Simulation summary

WCo4Pt [F-43m] / DFT (PBEsol) / V/N: 12 Å3/atom
RhSrBaGe [R3m] / r2SCAN meta-GGA / V/N: 35 Å3/atom
Ga5P2AsSb2 [I-4m2] / PET-MAD-S 1.6 (machine-learned potential) / V/N: 24 Å3/atom
Ru₅MoSi₄ [P4/mmm] / HSE06 hybrid DFT / V/N: 13 Å3/atom